DFT results

DFT-PBE run on ZrRuN2 (R-3m, No. 166) finished: density = 8.534 g/cm³, mean distance to the nearest neighbour = 2.200 Å, lattice constant a = 3.320 Å, lattice constant c = 13.47 Å, mean distance from the Ru site to its 6 nearest neighbours = 2.178 Å
PET-OMat-S (machine-learned potential) run on TaZn2 (Cmmm), -0.8% uniaxial strain along [001] finished: energy relative to the unstrained cell = 0.485 meV/atom, uniaxial stress, positive in tension = -1.180 GPa
vdW-DF-C09 run on HfNF (F-43m, No. 216) finished: formation energy = -2.72 eV/atom
DFT (LDA) run on SnGeSb4S8 (Cm, No. 8) (remark: doubtful: it includes the strain energy of another functional's geometry) finished: formation energy = -0.28 eV/atom
PBE+D3(BJ) run on AlBAsSb (R3m, No. 160) finished: electron effective mass = 0.32 m_e
PBE+D3(BJ) run on PbHg2I6 (R3m, No. 160) finished: volume = 37.6 Å³/atom
Stillinger-Weber (force field) run on ordered Hg0.5Cd0.5Se (P3m1, No. 156), +1.5% shear deformation between [1-100] and [0001] finished: lowest optical phonon at the zone centre (negative if imaginary) = 58.76 cm⁻¹
DFT-PBEsol run on MnZnSSe (Cm, No. 8) finished: largest spin moment on one atom = 4.130 μB
DFT-PBE run on niobium monophosphide (NbP) (P6_3mc, No. 186) (remark: doubtful) finished: density of states within about 0.2 eV of the Fermi level = 0.421 states/eV per atom
DFT-PBEsol run on Zn6S4SeTe (P3m1, No. 156) finished: theoretical band gap = 0.19 eV
DFT-PBE run on NbWReS6, sheet finished: mean distance to the nearest neighbour = 2.413 Å, height between the outermost atoms = 3.208 Å, lattice constant a = 3.207 Å, lattice constant b = 16.65 Å, mean distance from the Re site to its 6 nearest neighbours = 2.402 Å
DFT-PBEsol run on tetragonal perovskite potassium niobium oxide finished: density = 4.670 g/cm³, mean distance to the nearest neighbour = 2.097 Å, lattice constant a = 3.970 Å, lattice constant c = 4.061 Å, shortest distance from Nb to another atom = 1.864 Å [observed: a = 3.997, c = 4.064 Å (tetragonal, phase above 224 C); KNbO3 (distorted perovskite, Amm2): density 4.62 g/cm³]
DFT (LDA) run on tetragonal hafnium dioxide, (001) biaxial strain, ε = -3% finished: theoretical band gap = 4.39 eV [observed: HfO2 (phase not stated): band gap 6.0 eV (gate dielectric)]
GFN1-xTB (tight binding) run on NbW3S8 (P-6m2, No. 187), external pressure of 0.5 GPa finished: density of states within about 0.4 eV of the Fermi level = 0.257 states/eV per atom
PET-OMAD-S (machine-learned potential) run on Cd2MgSe3 (P3m1, No. 156), uniaxial [1-100] strain of +3% finished: volume = 27.7 Å³/atom
DFT-PBE run on titanium monosilicide (TiSi) (Cmmm, No. 65), (010) biaxial strain, ε = +0.5% finished: volume = 14.7 Å³/atom
GFN1-xTB (tight binding) run on CuPt-ordered Ga0.5Al0.5As (R3m, No. 160), external pressure of 1 GPa finished: volume = 22.5 Å³/atom
DFT-PBEsol run on PdGe (Pnma), on the lattice of NiGe finished: density of states within about 0.4 eV of the Fermi level = 0.219 states/eV per atom
DFT (LDA) run on ruthenium monoaluminide (RuAl) (P2_13, No. 198) finished: density of states within about 0.2 eV of the Fermi level = 0.740 states/eV per atom
PET-OMat-S (machine-learned potential) run on dimagnesium silicate (Mg2SiO4) (Fd-3m, No. 227), (001) biaxial strain, ε = -3% finished: energy relative to the unstrained cell = 20.02 meV/atom, mean in-plane stress, positive in tension = -11.70 GPa
DFT-PBEsol run on Sr3HfTi2O9 (Cmmm, No. 65), (001) biaxial strain, ε = -2% (remark: doubtful) finished: hole mass (harmonic mean over directions) = 1.164 m_e
GFN1-xTB (tight binding) run on ordered WS1.25Se0.75 (Cm, No. 8), Cm site ordering, fraction of unlike pairs = 45% finished: volume = 17.7 Å³/atom
DFT-PBE run on SrPbTi2O6 (P4/mmm, No. 123), (001) biaxial strain, ε∥ = +1.5%, ε⊥ = 0 (remark: doubtful) finished: hole mass (harmonic mean over directions) = 1.728 m_e
MACE-MPA-0 (machine-learned potential) run on ThSbTe (P4/nmm, No. 129), (001) biaxial strain, ε = +1.5% finished: volume = 30.5 Å³/atom